At the HSE06+D3 level, C16H11BrO in P2_1/c, monoclinic (external pressure of 3 GPa) shows a calculated smallest direct gap of 2.498 eV and a hole mass (harmonic mean over directions) of 2.537 m_e.
At the M05-2X level, BCuSSe in Cc, monoclinic (external pressure of 12 GPa) shows a calculated band gap of 4.5 eV.
According to PET-OMat-S (machine-learned potential), Ga4B3N6P in R3m has a lowest optical phonon at the zone centre (negative if imaginary) of -54.37 cm⁻¹.
According to PBEsol, Ge6SSe3Te2 in P3m1, trigonal has a volume of 23 Å³/atom.
At the r²SCAN+D3(BJ)-ATM level, H8NO2PSi2 in P2_1/c, monoclinic shows an energy of formation of -0.5 eV/atom.
According to r2SCAN, the Ba-Cu-Pd-Zn compound Ba2CuPd3Zn4 in C222, orthorhombic (uniaxial [100] strain of +2%) has a lattice constant a of 6.733 Å, a lattice constant b of 10.06 Å, a lattice constant c of 6.192 Å, a density of 7.276 g/cm³, a mean distance to the nearest neighbour of 2.708 Å and a shortest distance from Pd to its first shell of neighbours of 2.547 Å.
According to EV93, AgLa2LiO2Se2 in P-4m2, tetragonal has a mean electron mass of 0.42 m_e.
According to RS-DDH, C4H3Cl2NS in P2_1/c, monoclinic (external pressure of 3 GPa) has a calculated smallest direct gap of 5.090 eV.